Formula & Space group & Case & Functional & Volume [Å^3/atom] \\
\hline
Cs$_2$TiSe$_3$ & Cmcm, orthorhombic & -1% isotropic strain within the (010) plane & HSE06 & 35 \\